DFT results

| Crystal | Space group | Method | DOS near E_F (about ±0.4 eV) [states/eV per atom] |
|---|---|---|---|
| SrCaAg | Cmcm, orthorhombic | DFT (LDA) | 0.862 |